DFT results

zinc-blende CdTe [F-43m, cubic], (110)-oriented surface by RPBE (remark: relaxed again to a volume 9% larger than its try's) → C adsorption energy (RPBE) 5.67 eV
DyPt4In4 [P63/mmc], (0001) surface by RPBE → C adsorption energy (RPBE) 4.174 eV, CH₃ adsorption energy (RPBE) 0.76 eV, E_ads(C) − E_ads(CH₃) (RPBE) 3.41 eV
PTe₅Zr₄ [C2/m, monoclinic], (100)-oriented surface by RPBE → C adsorption energy (RPBE) 4.21 eV
BaGa2As2 [P21/c], (121) surface by RPBE → C adsorption energy (RPBE) 4.18 eV
BRe₃ [Cmcm, orthorhombic], (010)-oriented surface by RPBE → C adsorption energy (RPBE) 1.58 eV
CoNiU [Imma, orthorhombic], (101)-oriented surface by RPBE → C adsorption energy (RPBE) 2.454 eV
CeNi2Cu2Al [Cmmm], (110) surface, slab: large by RPBE → C adsorption energy (RPBE) 1.99 eV, O adsorption energy (RPBE) -2.29 eV, RPBE adsorption energy difference E_ads(C) − E_ads(O) 4.279 eV
AlGaMn [P4/nmm, tetragonal], (001)-oriented surface by RPBE → C adsorption energy (RPBE) 2.46 eV
MgZn2-type DyRe₂, (0001)-oriented surface by RPBE → C adsorption energy (RPBE) 1.30 eV
L10 PdZn [P4/mmm], (110) surface, slab: large by RPBE → C adsorption energy (RPBE) 3.80 eV, CH₃ adsorption energy (RPBE) 1.14 eV, E_ads(C) − E_ads(CH₃) (RPBE) 2.65 eV
CdP₄ [P2₁/c, monoclinic], (100)-oriented surface by RPBE → C adsorption energy (RPBE) 3.86 eV
AlCr₃Mg₂S₈ [R-3m, rhombohedral], (01-12)-oriented surface by RPBE → C adsorption energy (RPBE) 4.30 eV
Al₂CuYb [R-3m, rhombohedral], (10-11)-oriented surface by RPBE → C adsorption energy (RPBE) 2.47 eV
GaZn₃Zr₂ [R-3m, rhombohedral], (0001)-oriented surface by RPBE → C adsorption energy (RPBE) 1.95 eV
Lu₄MnS₇ [Cm, monoclinic], (101)-oriented surface by RPBE → C adsorption energy (RPBE) 4.07 eV
chalcopyrite As₂BeSn, (110)-oriented surface by RPBE → C adsorption energy (RPBE) 3.46 eV